Q: What does r2SCAN+rVV10 give for the reaction Mo(PhEt)2 → C16H19Mo* + H* (by C-H scission; Mo(PhEt)2 = bis(ethylbenzene)molybdenum) at a full inhibitor layer of ethanol (bound by EtOH → C2H5O* + ½ H2; 5.9 per nm²) on bare Mo(110) (1.54 nm² cell) (remark: not checked against measurements)?
A: The adsorbed-product state energy with respect to the isolated reactants is -0.46 eV.

Task: estimate the optB88-vdW//rev-vdW-DF2 result for the reaction Rh(CH2CHCHCH2)(Cp)* + H* → Rh(CH2CHCHCH2)* + CpH* on Rh(111) (remark: this method puts whole depositions too far uphill).
Answer: ΔrE for separately adsorbed species -0.05 eV

Q: What does RPBE//rev-vdW-DF2 give for cyclo[CH(O)CH₂CH₂CHCHCH]* + * → cyclo[CH(O)CH₂CHCHCHCH]* + H* over Ru(101̄5) (remark: not checked against measurements)?
A: The ΔrE for separately adsorbed species is -0.32 eV.

Q: What does optB88-vdW//r2SCAN+rVV10 give for the reaction [C6H6N]* + Ru(EtCp)2 → EtCp* + [C6H6N]Ru(EtCp) (Ru(EtCp)2 = bis(ethylcyclopentadienyl)ruthenium) at a full inhibitor layer of aniline (bound by aniline → C6H6N* + ½ H2; 5.4 per nm²), less one molecule per cell, on bare Cu(111) slab (simulation cell cross-section 1.48 nm²) (remark: not checked against measurements; a surface atom is drawn up, over an unknown barrier)?
A: The reaction energy from the separated reactants to the separated products is 3.90 eV.

Task: estimate the RPBE//r2SCAN+rVV10 result for the reaction O-HfCl3* + OH → O-HfCl2(OH)* + Cl (ligand's substitution by a radical; following O-H* + HfCl4 → O-HfCl3* + HCl; the grafted Hf is bonded to one O and one OH of the surface) on α-cristobalite SiO₂(101) with single silanols (one OH per surface Si) at 4.9 per nm² (periodic surface cell, 1.63 nm²) (remark: not checked against measurements).
Answer: reaction energy from separated reactants to separated products -0.50 eV, energy of the adsorbed products relative to the separated reactants, before desorption -0.51 eV and product desorption energy 0.01 eV

Q: What does ωB97M-V//r2SCAN+rVV10 give for the reaction O-[C4H12NSi]* + HfCp2Me2 → O-Hf(C5H5)2Me* + [C4H12NSi]Me (HfCp2Me2 = bis(cyclopentadienyl)dimethylhafnium) at a full inhibitor layer of bis(dimethylamino)dimethylsilane (bound by SiMe2(NMe2)2 + H* → SiC4H12N* + C2H7N; 1.7 per nm²), less one molecule per cell, on amorphous HfO₂ with 6.7 OH/nm² (simulation cell cross-section 1.19 nm²) (remark: not checked against measurements; one patch of a glass that a learned potential made; other bonds change too)?
A: The adsorbed-product state energy with respect to the isolated reactants is -1.03 eV and the reaction energy from the separated reactants to the separated products is -0.20 eV.

Task: estimate the RPBE//rev-vdW-DF2 result for CH₂OH* → HCHO* + H* on Ir(211) (remark: not checked against measurements).
Answer: ΔrE for separately adsorbed species -0.49 eV

Q: What does HSE06-D3(BJ)//r2SCAN+rVV10 with a CCSD(T) cluster correction give for the reaction N-H* + SiH2Cl2 → N-SiHCl2* + H2 (first ligand exchange) on NH₂/NH-terminated β-Si₃N₄(0001) (6.0 and 6.0 nm⁻², respectively) (slab area 1.50 nm² per cell) (remark: not checked against measurements; other bonds change too)?
A: The reaction energy from separated reactants to separated products is -1.10 eV, the reaction energy ΔEr before product desorption, referenced to the separated reactants is -1.18 eV and the gaseous product desorption energy is 0.07 eV.